First-principles data

hexagonal rhodium monoboride(10-10) slab, slab thickness = 5.8 Å by r²SCAN → workfunction 4.42 eV
CaY3Bi4 [P2/c], (010) surface, 8.8 Å film by GGA-PBEsol → surface energy 0.78 J/m^2
Ni$_2$In$_3$ [#164], Ru on the In site (Ru$_{In}$) (11-fold site), 1 of 18 replaced by MACE-MPA-0 (machine-learned potential) → substitution energy E$_{sub}$ 1.26 eV
2H-CrS2 [P63/mmc], neutral S interstitial, 24-atom cell, Cr-rich by r2SCAN+rVV10 → ΔE$_f$ 2.89 eV
V$_6$PdSb [#200], Ag on the Pd site (Ag$_{Pd}$), 1 of 4 replaced by r²SCAN (remark: doubtful: it includes the strain energy of another functional's geometry) → substitution energy E$_{sub}$ 1.60 eV
tetragonal strontium titanate, neutral Sr on the Ti site (Sr$_{Ti}$), 40-atom simulation cell by GGA-PBEsol → mean radial shift ⟨Δr⟩ of the defect's first neighbours (negative if inward) 0.239 Å, maximum host-atom displacement 0.797 Å
Fe$_2$Pt$_2$Ni$_5$(100) slab [#12], slab thickness = 12.0 Å by r2SCAN+rVV10 → workfunction 4.85 eV
silicon carbide(010) slab [#38], slab thickness = 12.6 Å by PBEsol+D3 → workfunction 4.23 eV [expt.: SiC (phase not stated): work function = 3.5 eV (apparent (Richardson) work function, thermionic emission)]
Ge$_9$C [#8], neutral H interstitial (H$_{i}$), 30-atom simulation cell by r²SCAN → maximum host-atom displacement 0.566 Å
MgCd2Zn4S7 [Cm] by HSE → lattice parameter a 28.27 Å, b 3.938 Å, c-axis lattice parameter 5.592 Å
Au$_3$Ag$_2$In [#59] by r2SCAN+SOC → density of states within about 0.4 eV of the Fermi energy 0.271 states/eV per atom
SrIrSi [#129] by LDA → density of states within about 0.4 eV of the Fermi energy 0.491 states/eV per atom
Y$_2$PdPtGa$_4$Al$_8$ [#139] by GGA-PBEsol → density of states within about 0.4 eV of the Fermi energy 0.237 states/eV per atom, ΔH$_{mix}$ relative to YPdGa$_2$Al$_4$ (P4/mmm) and YPtGa$_2$Al$_4$ (P4/mmm) 0.937 meV/atom
Pt$_4$S$_4$Se$_3$Te [#6], Sb on the S site (Sb$_{S}$) (site 3 of 4), 1 of 8 replaced by r2SCAN+D3(BJ) → lattice parameter a 6.438 Å, b 3.723 Å, c-axis lattice parameter 10.02 Å, average distance from the dopant site to its 3 nearest neighbors 2.635 Å, relative change in volume per atom -0.049 %
Ni3N [P6322] by GAM → density of states within about 0.2 eV of the Fermi energy 0.605 states/eV per atom
Ba$_2$CdZnO$_2$S$_2$(11-20) slab [#156], slab thickness = 4.1 Å by HISS → ionization potential 5.43 eV
potassium hexafluoroplatinate(V) [#148], (11-20) surface plane, slab thickness = 7.4 Å by LDA → workfunction 8.32 eV
BaGeAs$_2$O$_8$ [#12], neutral Ge self-interstitial (Ge$_{i}$), pure-element reservoirs, 36-atom supercell by HSE → ΔE$_f$ 1.68 eV
WIr$_5$Al$_4$ [#123] by r2SCAN+D3(BJ)-ATM → enthalpy of formation -0.88 eV/atom
Ta$_2$VRh [#131], Ti on the Ta site (Ti$_{Ta}$), 1 of 16 replaced by GGA-PBEsol → substitution energy E$_{sub}$ -0.42 eV
W$_2$S$_3$Se [#156], Ta on the W site (Ta$_{W}$) (next to 3 S and 3 Se), 12.5% Ta-doped by LDA → theoretical widest band gap in the vicinity of the Fermi level 0.415 eV, theoretical energy of the lowest unoccupied state relative to the highest occupied state 0.000 eV
BaSr$_2$S$_3$ [#71], F on the S site (F$_{S}$) (site 1 of 2), 1 of 15 replaced by GGA-PBEsol → substitution energy E$_{sub}$ -0.98 eV
Y$_3$PdAl$_3$Si$_2$ [#189] by LDA → density of states within about 0.2 eV of the Fermi energy 0.413 states/eV per atom
H$_2$VSeO$_5$ [#2], N on the O site (N$_{O}$) (next to 1 Se and 2 V), 1 of 20 replaced by rVV10 → total magnetic moment per cell 3 μB, largest atomic spin magnetic moment 0.713 μB
Ta7NbC4 [P3m1], N substituting for C (site 4 of 4), 1 in 16 by r²SCAN → lattice parameter a 3.109 Å, c-axis lattice parameter 19.78 Å, average distance from the dopant site to its 6 nearest neighbors 2.193 Å, relative change in volume per atom -0.288 %
NaBeP(100) slab [#129], slab thickness = 5.6 Å by HSE → theoretical smallest valence-to-conduction band gap at the same k-point 1.450 eV
Ta6MoW4Co [Imm2] by HSE12 → average volume per atom 16.3 A^3/atom
RhTeBr [#156], Mn on the Rh site (Mn$_{Rh}$), 1 of 9 replaced by GGA-PBEsol → total magnetic moment per cell 3.998 μB, largest atomic spin magnetic moment 4.272 μB
Ga$_7$AlN$_6$P$_2$ [#6], neutral Al on the Ga site (Al$_{Ga}$) (site 5 of 5), pure-element reservoirs, 32-atom supercell by PET-OMat-S (machine-learned potential) → ΔE$_f$ -1.38 eV
Mn$_5$Co [#189] by GGA-PBEsol → lattice parameter a 4.254 Å, c-axis lattice parameter 3.904 Å, density 9.057 g/cm³, avg. NN distance r$_{NN}$ 2.411 Å, minimum distance between any two atoms 2.409 Å
Ca$_2$AsH(100) slab [#129], slab thickness = 8.7 Å by r2SCAN+D3(BJ) → surface energy 0.84 J/m^2
PtTe$_5$(100) slab [#65], slab thickness = 6.2 Å by HSE (remark: doubtful: it includes the strain energy of another functional's geometry) → surface energy 0.58 J/m^2